Simulation summary

- rhombohedral BaGe7P12 (R-3), Al_Ge center (6-fold site), 1 out of 14: r2SCAN+SOC (remark: doubtful) substitutional energy -0.7 eV
- trigonal ZrSn3S5Te3 (P3m1), As_S center (site 1 of 5), 1 out of 15: HSE06+D3(BJ) substitutional energy 1.2 eV